{"formula": "fluorinated monoclinic HfO2(-111), with 18.3 F per nm², then modified (O replaced by 2 F: 2.3 per nm²)", "case": "recoil ejection of HfF from the surface, kick along the outward normal to the group HfF as a whole, which has 4 Hf-F and 1 Hf-O bonds to the surface and whose Hf lies 2.01 Å below the highest atom, 1.31 nm² cell at 0 K, one trajectory after a recoil of 11.92 eV, the departing fragment being the kicked atoms with any ligands that hung on them, less any that have broken away", "xc": "r2SCAN molecular dynamics", "upward displacement of the departing fragment at t = 215.53 fs [angstrom]": 3.51}